compound & case & theory & remark & result \\
\hline
polar orthorhombic (Pca21) ZrO2 with Sr on 6.25% of the cation sites and compensating vacancies on 3.12% of the O sites & (111) film at 0% biaxial strain, one quasi-random Zr30Sr2O62 cell & r²SCAN+rVV10 & - & cell volume per cation 34.42 Å³; avg. polar displacement of anions vs. ideal fluorite lattice sites 0.277 Å; half the trace of the in-plane stress tensor (tensile positive) 0.0 GPa \\
isolated system of one neutral tin atom and one neutral tungsten atom & lowest electronic state found, spin-unrestricted & scalar-relativistic LDA & unlike r2SCAN's & net number of unpaired spins at a separation of 1.2 Å 0.00; net number of unpaired spins at a separation of 1.6 Å 2; net number of unpaired spins at a separation of 2.2 Å 2 \\
clean TiN(100) surface & MoO2Cl2 adsorbed on a full inhibitor layer of ethanol (bound by EtOH → C2H5O* + ½ H2; 6.7 per nm²), less one molecule per cell,, 1.78 nm² cell, gas at 10 Pa & transition-state theory on optB88-vdW//r²SCAN+rVV10 & not checked against measurements; with estimated vibrations & log10(equilibrium coverage) of the molecularly adsorbed species at 400 °C, as a fraction of sites and with reactions neglected 0.0 \\
Al(N(CH$_{3}$)$_{2}$)2Cl(ads) on aluminum/scandium-terminated Al$_{3}$Sc(111) & - & r²SCAN+rVV10//rev-vdW-DF2 & the same calculation in rev-vdW-DF2 missed its lab check & binding energy to the surface (negative if bound) -2.24 eV; formation energy referenced to solid Al and gas-phase CH$_{4}$, NH$_{3}$, HCl and H$_{2}$ 0.40 eV \\